Compound  System  Functional  Remark  ⁹¹Zr anisotropic hyperfine coupling constant b (A∥ = a + 2b) [MHz]
baddeleyite (ZrO<sub>2</sub>)  vacancy–F defect pair (Vac<sub>O</sub>–F<sub>O</sub>), charge 0, spin 1/2, on the O site with 4 Zr at a mean 2.21 Å and the O site with 3 Zr at a mean 2.09 Å, about C1 symmetry, nucleus: Zr with 5 O at 2.11 to 2.23 Å and 1 F at 2.23 Å, with the most spin  PBEsol on HSE06 geometries  hardly checked against measurements for such a metal; the orbital term is left out, and may be large; the isotropic part lacks core polarization  -9.73